Simulation summary

According to HSE06+D3(BJ), a Se vacancy with added 2 H near the interface of amorphous HfO2 on monolayer WSe2 (1.6 Å from interface 1 in monolayer WSe2) (remark: one site in one model; this method missed its lab check) has a Fermi contact coupling of 183W at the atom carrying the most spin, charge state -1 of -36.6 MHz.